According to r2SCAN, triclinic CdC7H2O6·3H2O (space group P1) (remark: signs depend on the cell's orientation) has an e21 coefficient of 0.06 C/m2, an e22 coefficient of 0.09 C/m2, an e23 coefficient of -0.07 C/m2, an e24 coefficient of 0.04 C/m2, an e25 coefficient of -0.03 C/m2 and an e26 coefficient of -0.01 C/m2.

According to r²SCAN+U and HSE06, Na2MnGeO4 (space group Pc) (remark: signs depend on the cell's orientation) has an e31 coefficient of -0.02 C/m2, an e32 coefficient of 0.01 C/m2, an e33 coefficient of 0.01 C/m2 and an e35 coefficient of 0.29 C/m2.

At the r2SCAN level, monoclinic Ti3O3N2 (space group Cm) (remark: signs depend on the cell's orientation) shows an e11 coefficient of -0.13 C/m2, an e12 coefficient of -0.01 C/m2, an e13 coefficient of 0.33 C/m2, an e15 coefficient of 0.08 C/m2, an e24 coefficient of 0.22 C/m2 and an e26 coefficient of 0.09 C/m2.

At the r2SCAN level, α′-gallium(III) sulfide (space group Cc) (remark: signs depend on the cell's orientation) shows an e31 coefficient of 0.06 C/m2, an e32 coefficient of 0.10 C/m2, an e33 coefficient of -0.05 C/m2 and an e35 coefficient of 0.01 C/m2.

At the r2SCAN level, monoclinic Zn(N3)2 (zinc azide) (space group C2) (remark: signs depend on the cell's orientation) shows an e14 coefficient of 0.21 C/m2, an e16 coefficient of -0.09 C/m2, an e21 coefficient of -0.07 C/m2, an e22 coefficient of -0.26 C/m2, an e23 coefficient of 0.23 C/m2 and an e25 coefficient of 0.10 C/m2.

At the r2SCAN level, monoclinic TlBSe3 (space group Cc) (remark: signs depend on the cell's orientation) shows an e31 coefficient of 0.15 C/m2, an e32 coefficient of 0.11 C/m2, an e33 coefficient of 0.27 C/m2 and an e35 coefficient of -0.01 C/m2.

At the r²SCAN+rVV10 and r²SCAN level, rhombohedral Sb2Te2Se (space group R3m) (remark: signs depend on the cell's orientation) shows an e15 coefficient of -0.43 C/m2, an e22 coefficient of 1.83 C/m2, an e31 coefficient of -0.20 C/m2 and an e33 coefficient of -0.74 C/m2.

At the r²SCAN+rVV10 and r²SCAN level, trigonal GaSiPS (space group P3m1) (remark: signs depend on the cell's orientation) shows an e15 coefficient of 0.04 C/m2, an e22 coefficient of -0.01 C/m2, an e31 coefficient of 0.02 C/m2 and an e33 coefficient of 0.01 C/m2.

According to r²SCAN and HSE06, orthorhombic Gd3AlO6 (space group Cmc21) (remark: signs depend on the cell's orientation) has an e15 coefficient of 0.31 C/m2, an e24 coefficient of 0.12 C/m2, an e31 coefficient of -0.13 C/m2, an e32 coefficient of -0.38 C/m2 and an e33 coefficient of 0.15 C/m2.

According to r2SCAN, tetragonal SrMgSi2P4 (space group I-4) (remark: signs depend on the cell's orientation) has an e14 coefficient of 0.30 C/m2, an e15 coefficient of 0.05 C/m2, an e31 coefficient of 0.24 C/m2 and an e36 coefficient of 1.20 C/m2.

At the r2SCAN level, monoclinic Lu3Y13O24 (space group C2) (remark: signs depend on the cell's orientation) shows an e34 coefficient of 0.03 C/m2 and an e36 coefficient of -0.01 C/m2.

At the r2SCAN level, orthorhombic ordered Mg0.5Zn0.5S (space group Pna21) (remark: signs depend on the cell's orientation) shows an e15 coefficient of -0.18 C/m2, an e24 coefficient of -0.16 C/m2, an e31 coefficient of -0.21 C/m2, an e32 coefficient of -0.22 C/m2 and an e33 coefficient of 0.41 C/m2.

At the r2SCAN level, CaAl2SiO6 (space group C2) (remark: signs depend on the cell's orientation) shows an e14 coefficient of 0.10 C/m2, an e16 coefficient of -0.09 C/m2, an e21 coefficient of 0.15 C/m2, an e22 coefficient of 0.07 C/m2, an e23 coefficient of -0.14 C/m2 and an e25 coefficient of 0.07 C/m2.

According to r²SCAN+rVV10 and r²SCAN, monoclinic In2Se3 (indium(III) selenide) (space group Cc) (remark: signs depend on the cell's orientation) has an e31 coefficient of -0.09 C/m2, an e32 coefficient of -0.12 C/m2, an e33 coefficient of 0.19 C/m2 and an e35 coefficient of 0.02 C/m2.

At the r2SCAN level, monoclinic CuAlTeS (space group Cc) (remark: signs depend on the cell's orientation) shows an e11 coefficient of -0.15 C/m2, an e12 coefficient of 0.00 C/m2, an e13 coefficient of 0.02 C/m2, an e15 coefficient of -0.04 C/m2, an e24 coefficient of 0.05 C/m2 and an e26 coefficient of -0.01 C/m2.

At the r2SCAN level, double half-Heusler Ti2Ni2InSb (remark: signs depend on the cell's orientation) shows an e14 coefficient of 0.76 C/m2 and an e36 coefficient of 0.73 C/m2.